* O6 Sc1 Ta1 Ti1 (P42nm, No. 102): r2SCAN meta-GGA heat of formation -3.40 eV/atom
* KGeCl2F (P21/m): r2SCAN+rVV10 heat of formation -1.88 eV/atom